First-principles data

transition-state theory on HSE06-D3(BJ)//r2SCAN+rVV10 with a ωB97M-V cluster correction gives the reaction O-Hf(OiPr)3* → O-Hf(OH)(OiPr)2* + MeCH=CH2 (alkene elimination; following O-H* + Hf(OiPr)4 → O-Hf(OiPr)3* + iPrOH; the grafted Hf is bonded to one O and one OH of the surface) on α-cristobalite SiO2(101) with 4.9 single silanols per nm² (1.63 nm² cell) (remark: not checked against measurements) a log10 of the barrier-crossing rate constant (k in s⁻¹) at 100 °C of -10.4, a log10 of the barrier-crossing rate constant (k in s⁻¹) at 200 °C of -5.6, a log10 of the barrier-crossing rate constant (k in s⁻¹) at 300 °C of -2.4 and a log10 of the barrier-crossing rate constant (k in s⁻¹) at 400 °C of -0.1.